Calculated properties

We ran PBE+D3 on ordered CuAl0.5Ga0.5O2 [P-31m] (remark: doubtful: it includes the strain energy of another functional's geometry) and found that its energy difference ΔE with respect to the P-3m1 ordered configuration is -4.282 meV atom⁻¹.
When Mg2ZnO3 [P-6m2] is calculated with SevenNet-l3i5 (machine-learned potential), the energy difference ΔE with respect to the P-3m1 ordered configuration is 0.577 meV atom⁻¹.